Calculated properties

With PBEsol, we obtain for tetragonal ordered Ta0.5Nb0.5C (P4/mmm, no. 123) a bulk modulus B of 334 GPa.
Calculations on SnCdSe2 (P4/mmm) (+1.2% uniaxial strain along [001]) with PBEsol (remark: doubtful) yield an average electron speed at the Fermi level of 6.671 10⁵ m/s.
Calculations on rhombohedral Al5BN6 (R3, no. 146) ((0001) biaxial strain, ε = +0.5%) with PBEsol yield an effective mass of electrons of 0.34 m_e.
Calculations on triclinic CuHfF6 (P-1, no. 2) with PET-MAD-S 1.6 (machine-learned potential) (remark: doubtful) yield an arithmetic mean of the Voigt and Reuss shear moduli of 17.80 GPa, a VRH Young's modulus of 42.77 GPa, a ν_VRH of 0.201, a polycrystalline longitudinal elastic wave velocity vl of 2.951 km/s, a polycrystalline shear wave velocity of 1.804 km/s and a Debye temperature (elastic) of 249.0 K.
Calculations on tetragonal In2GaScN4 (I-4, no. 82) ((100) biaxial strain, ε = +0.8%) with PBEsol yield a c of 9.752 Å, a crystal density of 5.886 g/cc, a ⟨dNN⟩ of 2.031 Å, a shortest In nearest-neighbour distance of 2.159 Å, a longest In bond length in the first coordination shell of 2.173 Å and a strain component in the direction normal to (100) of -1.109 %.
Calculations on a 2D slab of SnSSe with r2SCAN (remark: doubtful) yield a valence band maximum below the vacuum level of 6.27 eV.
Calculations on tetragonal SrSc2HfO6 (P4/mmm, no. 123) (at p = 3 GPa) with PBEsol yield a volume per atom of 12.1 Å³ per atom.
With GFN1-xTB (tight binding), we obtain for monoclinic Ge4Si3C (Cm, no. 8) (-3.6% (001) biaxial strain, out-of-plane dimension fixed) a calculated band-gap energy of 0.00 eV.
With PBE, we obtain for cubic Cu4OsN4 (P-43m, no. 215) (remark: doubtful: it includes the strain energy of another functional's geometry) a formation energy per atom of 0.68 eV atom⁻¹.
Calculations on rhombohedral ordered Mg0.5Zn0.5O (R3m, no. 160) ((10-10) biaxial strain, ε = -2.25%) with AM05 yield an effective mass of electrons of 0.25 m_e.
Calculations on K10N3I (P-6m2) (+1.2% uniaxial strain along [0001]) with PBEsol yield a unit-cell edge length a of 10.36 Å, a c of 5.499 Å, a crystal density of 1.819 g/cc, a ⟨dNN⟩ of 2.898 Å, a shortest I nearest-neighbour distance of 3.988 Å and a longest I bond length in the first coordination shell of 3.988 Å.
Calculations on TaNbBi2O10 (Pm) (on the lattice of TaNbV2O10) with r2SCAN yield a ⟨dNN⟩ of 1.881 Å and an average of the 5 shortest interatomic distances from the Bi site of 2.023 Å.
Calculations on orthorhombic Pb2ZrTiO6 (Pmm2, no. 25) ((001) biaxial strain, ε = -0.5%) with LDA+U yield a calculated lowest direct band-gap energy E_dir of 2.676 eV.
Calculations on tetragonal RbZnScN2 (P-4m2, no. 115) with r2SCAN yield a calculated lowest direct band-gap energy E_dir of 2.284 eV.
Calculations on tetragonal FePdCo2 (I4/mmm, no. 139) with r2SCAN yield a density of states N(E) averaged over approximately EF ± 0.2 eV of 0.688 states/eV per atom, an average electron speed at the Fermi level of 4.293 10⁵ m/s, an electron spin polarization in an energy window around EF of -62.84 % and a largest local spin magnetic moment μ_spin of 2.972 μ_B.
Calculations on a 2D slab of ordered Sn0.5Ge0.5S with r2SCAN (remark: doubtful) yield a valence band maximum below the vacuum level of 5.35 eV.